First-principles data

## oxygen vacancy near the a-ZrO2/a-Al2O3 interface, at a depth of 0.1 Å in amorphous Al2O3 from interface 1
hybrid DFT (HSE06) results
remark: one site in one model; a metastable level; this method missed its lab check
E_t − E_v (+1/0), a-ZrO2: 3.48 eV